Simulation summary

Calculations on RuO2 (P42/mnm) with MS2 yield a spin moment of Ru of 0.00 μB.